orthorhombic HfV2P(100) [No. 63] (d_slab = 8.3 Å) was studied in r2SCAN+SOC (remark: doubtful: it includes the strain energy of another functional's geometry), where its specific surface energy equals 2.76 J/m².